First-principles data

Calculations on the (010) facet of ordered Hg0.75Zn0.25Se0.5Te0.5 [Cm] (4.4 Å thick layer) with DFT (PBEsol) yield a ⟨dNN⟩ of 2.537 angstrom, a geometric slab thickness excluding atomic radii of 2.857 angstrom and a shortest interatomic distance of 2.357 angstrom.
With DFT (PBEsol), we obtain for the (001) facet of PtCo [C2/m] (13.3 Å thick layer) a net spin moment of 1.13 μB per atom.
With revTPSS, we obtain for K2TaNbO6 [Fm-3m] a computed bandgap energy of 1.84 eV. In the lab, KTa0.5Nb0.5O3 (alloy) shows a band gap of 3.6 eV.
With PBE+D3(BJ), we obtain for Zr2S2SeTe [Pm] a heat of formation of -1.38 eV atom⁻¹.
With DFT (PBEsol), we obtain for TaIn2SbO8 [Cm] (remark: doubtful) a directionally averaged hole effective mass (harmonic mean) of 1.425 mₑ.
With DFT (r2SCAN), we obtain for an indium-for-silicon substitution (InSi) (next to 1 Si and 3 Sn) in Si3CSn2 [P3m1] (1-in-12 replacement) a DOS within ~0.4 eV of EF of 0.189 states/eV per atom.
With DFT (PBEsol), we obtain for the (10-10) facet of MoTiN2 [P-3m1] (9.8 Å thick layer) a ⟨dNN⟩ of 2.076 angstrom, a geometric slab thickness excluding atomic radii of 8.601 angstrom and a shortest interatomic distance of 1.970 angstrom.
With DFT (LDA), we obtain for GaInScYN4 [P2/m] a heat of formation of -1.08 eV atom⁻¹.
Calculations on a sheet of ordered BiBr0.5Cl2.5 with MS2 (remark: doubtful: it includes the strain energy of another functional's geometry) yield a heat of formation of -0.97 eV atom⁻¹.
With DFT (r2SCAN), we obtain for Mo substituting for Hf (next to 6 N) in Hf2NbCN2 [P3m1] (1 in 8) a substitution energy E_sub of 3.11 eV.
Calculations on the (100) facet of Cu2SrO3 [Cmmm] (8.0 Å thick layer) with revPBE (remark: doubtful: it includes the strain energy of another functional's geometry) yield a specific surface energy of 0.53 J m-2.
Calculations on an arsenic-for-silicon substitution (AsSi) in CsCl-type ruthenium monosilicide [Pm-3m] (1-in-16 replacement) with PET-OMat-S (machine-learned potential) yield a substitution energy E_sub of 1.60 eV.
Calculations on the (010) surface of CSi4 [C2/m] (7.0 Å film) with DFT (r2SCAN) yield a specific surface energy of 1.23 J m-2.
With Stillinger-Weber (force field), we obtain for the (110) facet of cubic cadmium sulfide [F-43m] (8.4 Å thick layer) a specific surface energy of 0.92 J m-2.
Calculations on the (010) facet of TiGeSi [Fdd2] (10.8 Å thick layer) with vdW-DF-cx yield a DOS within ~0.2 eV of EF of 0.665 states/eV per atom.
With DFT (r2SCAN), we obtain for the (110) surface of ZrOs [Pm-3m] (11.6 Å film) a DOS within ~0.2 eV of EF of 0.613 states/eV per atom.
With DFT (r2SCAN), we obtain for the (11-20) facet of ordered ZnS0.75Te0.25 [P3m1] (9.8 Å thick layer) a computed direct gap Eg,dir of 2.207 eV.
Calculations on a tin-for-antimony substitution (SnSb) in CuSrSb [P63/mmc] (1-in-8 replacement) with TPSS yield a DOS within ~0.4 eV of EF of 0.154 states/eV per atom.
Calculations on Zn3AlPd2Pt2 [Fmm2] with DFT (PBE) yield a DOS within ~0.4 eV of EF of 0.235 states/eV per atom.
Calculations on In4P2AsSb [Pm] with DFT (PBEsol) yield a volume of 28.3 A^3/atom.
Calculations on an iron-for-vanadium substitution (Fe(V)) in VMoS4 [P-6m2] (1-in-4 replacement) with PBE+D3(BJ) yield a substitution energy E_sub of 1.00 eV.
With DFT (PBE), we obtain for a (0001) film of vanadium disilicide (VSi2) (approximately 8 Å thick, with Nb on the outermost V sites) (remark: doubtful) a DOS within ~0.2 eV of EF of 0.786 states/eV per atom.
Calculations on a (110) film of nickel monoaluminide (NiAl) (approximately 8 Å thick, with Ti on the outermost Al sites) with DFT (PBEsol) yield an E_vac − EF of 4.15 eV.
With DFT (PBE), we obtain for the (0001) facet of Au3Sc [P63/mmc] (4.8 Å thick layer) (remark: doubtful) an E_vac − EF of 4.38 eV.
Calculations on the (001) facet of NbHf2N3 [Immm] (4.7 Å thick layer) with DFT (PBE) (remark: doubtful: it includes the strain energy of another functional's geometry) yield a specific surface energy of 2.77 J m-2.
Calculations on AgYCs2F6 [Fm-3m] with SevenNet-l3i5 (machine-learned potential) yield a volume of 20.7 A^3/atom.
With PBE0, we obtain for a neutral Si vacancy (site 1 of 5) in SnSi5C6 [P3m1] (36-atom cell) (remark: doubtful: the moment doesn't fit the electron count, so bands are partly filled on this k-mesh) a computed widest gap in the density of states around EF of 0.376 eV, a computed gap between the highest occupied and lowest unoccupied levels of 0.000 eV, a net magnetic moment of the simulation cell (spin only) of 1.111 μ_B and a largest local magnetic moment (spin contribution) of 0.372 μ_B.
Calculations on the (100) surface of LiGaO2 [Pna21] (13.5 Å film) with PW91 yield an IP of 5.74 eV.
Calculations on fcc nickel with DFT (LDA) yield a DOS within ~0.2 eV of EF of 1.772 states/eV per atom, an average Fermi velocity of 2.716 10⁵ m/s, a spin polarisation near the Fermi level of -79.66 % and a largest local magnetic moment (spin contribution) of 0.645 μ_B. In the lab, it shows an ordered moment of 0.6 μB (fcc, for Ni, 0 K, neutron diffraction).
Calculations on Pb2SrCs3Cl9 [P-3m1] with PBE0 yield a computed bandgap energy of 4.95 eV.
With DFT (PBEsol), we obtain for TiNbRh5Cu2Al5 [P4mm] a heat of formation of -0.73 eV atom⁻¹.
Calculations on the (11-20) facet of CuPt-ordered InAs0.5Sb0.5 [R3m] (8.9 Å thick layer) with DFT (PBEsol) yield an IP of 4.74 eV.